r²SCAN on HSE06 geometries predicts that Ge on Zr's site next to Si on Zr's site in monoclinic ZrO2 (space group P21/c) (charge +1, spin 1/2, about C1 symmetry, nucleus: Zr with 7 O at 2.04 to 2.29 Å, 2.19 Å from the atom with the most spin) (remark: the isotropic part lacks core polarization; in a test radical the isotropic part was over 25% off the all-electron value) has an axial hyperfine parameter b of ⁹¹Zr (defined by A∥ = a + 2b) of -1.01 MHz.